{"formula": "O vacancy with added 2 H near the interface of SiO2 on the polar faces of 4H-SiC", "case": "in a-SiO2 0.7 Å from interface 2, the C-face 4H-SiC(000-1)/a-SiO2 interface", "xc": "r2SCAN meta-GGA", "remark": "one site in one model; this method missed its lab check", "C-H bond length (charge state 0) [Å]": 1.098, "harmonic C-H stretch wavenumber (charge state 0) [cm-1]": 3025, "anharmonic C-H stretch wavenumber (charge state 0) [cm-1]": 2908, "harmonic C-D stretch wavenumber (charge state 0) [cm-1]": 2221, "anharmonic C-D stretch wavenumber (charge state 0) [cm-1]": 2158}